Q: What does r²SCAN give for Cr₅InSe₈ (C2/m)?
A: The average electron effective mass is 1.20 m0.